alpha-Ta2C (space group P-3m1) by OFR2 => DOS within ~0.4 eV of EF 0.269 states/eV per atom
HfZrSnN (space group P-6m2), neutral Zr on the Hf site, calculated in a cell of 32 atoms by r2SCAN+rVV10+SOC => DOS within ~0.4 eV of EF 0.421 states/eV per atom
WP2 (space group Cmc21), Au substituting for W, 25% Au by DFT (PBEsol) => DOS within ~0.4 eV of EF 0.325 states/eV per atom
Ba2SrIn (space group P4/mmm), Eu-for-Sr substitution, 1/8 substitution by hybrid DFT (HSE06) => DOS within ~0.4 eV of EF 0.830 states/eV per atom, spin polarisation in the vicinity of the Fermi level 1.14 %, cell spin magnetic moment 7.253 Bohr magnetons, highest spin moment of any atom 7.195 Bohr magnetons
CaNi4O8 (space group R-3m) by vdW-DF-cx => DOS within ~0.4 eV of EF 0.616 states/eV per atom, spin polarisation in the vicinity of the Fermi level 33.14 %, highest spin moment of any atom 1.201 Bohr magnetons
BaNi2Ga2 (space group Cmcm) by hybrid DFT (HSE06) => DOS within ~0.4 eV of EF 0.468 states/eV per atom
Pt4AuZn10 (space group C2/m) by hybrid DFT (HSE06) => DOS within ~0.4 eV of EF 0.265 states/eV per atom
Pb2CdS2Se (space group I4/mmm), Bi substituting for Pb, 1 in 10 by DFT (PBEsol) => DOS within ~0.4 eV of EF 0.160 states/eV per atom